First-principles data

- Ta5Fe (P4/mmm), (110) surface, 9.0 Å film: PBEsol work function φ 4.7 eV
- Sr5CaSeTe5 (Cm): PET-MAD-S 1.6+D3(BJ) (machine-learned potential) ΔHf -2.1 eV/atom